Calculated properties

monoclinic CaSbS₂Br (space group C2/m)
functional: PET-MAD-S 1.6+D3(BJ) (machine-learned potential)
compression modulus: 30 GPa

tetragonal NaBGeO₄ (space group I4̄)
functional: DFT-PBEsol
compression modulus: 92 GPa

rhombohedral Li₂Zn₃Al (space group R3̄m)
functional: PET-MAD-S 1.6 (machine-learned potential)
compression modulus: 57 GPa

tetragonal LuNbSi (space group P4/nmm)
functional: PET-OMat-S (machine-learned potential)
compression modulus: 108 GPa

tetragonal NbTiGe (space group I4/mmm)
functional: DFT-HSE06
compression modulus: 172 GPa

tetragonal TaNi₂Si₂ (space group I4/mmm)
functional: DFT-HSE06
compression modulus: 220 GPa

rhombohedral ordered Ga₀.₆Al₀.₄P₀.₂Sb₀.₈ (space group R3m)
functional: PET-OMAD-S (machine-learned potential)
compression modulus: 53 GPa

tetragonal NaZn₂GaO₄ (space group I4̄2m)
functional: PBEsol+U
compression modulus: 115 GPa

VFe2 (space group I4/mmm)
functional: DFT-PBEsol
remark: doubtful
compression modulus: 213 GPa

monoclinic GeSSe (space group P2₁/m)
functional: rev-vdW-DF2
compression modulus: 37 GPa

hexagonal CaRh₃Sn₂ (space group P6mm)
functional: PET-OMat-S (machine-learned potential)
compression modulus: 101 GPa

rhombohedral YInS₂ (space group R3̄m)
functional: MACE-MPA-0 (machine-learned potential)
compression modulus: 35 GPa

trigonal RbCaSbBr₆ (space group P312)
functional: HISS+SOC
compression modulus: 11 GPa

rhombohedral Au₂Cu₃ (space group R3̄m)
functional: MACE-MPA-0 (machine-learned potential)
compression modulus: 117 GPa

hexagonal Nb₄B₂SnS (space group P6̄m2)
functional: MACE-MPA-0 (machine-learned potential)
compression modulus: 145 GPa

rhombohedral La₃Au₃Sb₂AsH₃ (space group R3)
functional: DFT-PBEsol
compression modulus: 83 GPa

tetragonal YRhCuSi₂ (space group I4̄m2)
functional: PET-OMAD-S (machine-learned potential)
compression modulus: 134 GPa

La3YLu2Sb3Bi3 (space group Cm)
functional: DFT-PBEsol
compression modulus: 59 GPa

Ga6N2Sb3As (space group P1)
functional: DFT-PBEsol
compression modulus: 72 GPa

MgCu2Cd (space group Fm-3m)
functional: PET-OMAD-S (machine-learned potential)
compression modulus: 87 GPa

orthorhombic MgLaAgSiGe (space group C222₁)
functional: DFT-PBEsol
compression modulus: 80 GPa

tetragonal AgIn₄AlSe₈ (space group P4̄2m)
functional: DFT-PBEsol
compression modulus: 30 GPa

orthorhombic PtPd₂Al (space group Fmmm)
functional: PET-MAD-S 1.6 (machine-learned potential)
compression modulus: 173 GPa

PoSe2 (space group C2/m)
functional: DFT (LDA)
remark: doubtful: it relaxed to a cell whose proportions differ from the given one's by over 8%
compression modulus: 46 GPa

Sc2BrCl5 (space group P1)
functional: rVV10
compression modulus: 17 GPa

tetragonal LaTiNiAs₂ (space group I4̄m2)
functional: PET-OMat-S (machine-learned potential)
compression modulus: 87 GPa

Sn3SSe3Te2 (space group P3m1)
functional: rev-vdW-DF2
compression modulus: 30 GPa

monoclinic Ag₂CdGeSe₃Te (space group Cm)
functional: vdW-DF2
compression modulus: 35 GPa

trigonal ordered HgSe₀.₆₂₅Te₀.₃₇₅ (space group P3m1)
functional: Stillinger-Weber (force field)
compression modulus: 47 GPa

rhombohedral ordered Sn₀.₂Ge₀.₄Si₀.₄ (space group R3m)
functional: DFT-PBEsol
compression modulus: 68 GPa

WGeSi (space group I4mm)
functional: DFT-HSE06
compression modulus: 219 GPa

monoclinic ordered Mg₀.₂₅Cd₀.₂₅Zn₀.₅Se₀.₅S₀.₅ (space group C2)
functional: MACE-MPA-0+D3(BJ) (machine-learned potential)
compression modulus: 61 GPa